First-principles data

- interstitial H near the interface of HfO2 on In-terminated InP(001), 0.1 Å into the amorphous HfO2 from interface 2, the lower cation-terminated (001) face of InP against HfO2, bonded to 1 O at charge +1, bonded to 1 O at charge -1: HSE06 (remark: one site in one model; one charge is only metastable; the H stays a proton, with its electrons on the stack's own atoms; this method missed its lab check) vertical level above valence band of InP (charge 0 to +1) 1.27 eV, relaxation energy after the vertical transition (charge 0 to +1) 0.57 eV, mass-weighted displacement ΔQ between the charge states (+1/0) 6.0 amu^½ Å